formula & system & method & mean length of the Cu–O bonds to the ligand's phosphoryl donors [Å] & mean Cu–O(H2O) bond length [Å] & number of solute–outer water hydrogen bonds with the solute as donor & number of solute–outer water hydrogen bonds with the solute as acceptor \\
\hline
Cu(C$_2$H$_5$O$_7$P$_2$)(H$_2$O)$_4$⁻ (aq) & square pyramidal, doublet, ligand bound by 1 phosphoryl O, protonated at alcohol O and phosphoryl O; ligand, in any protonation state: 1-hydroxyethane-1,1-diphosphonate & B3LYP-D4/C-PCM with 12 explicit outer waters & 1.940 & 2.128 & 8 & 11 \\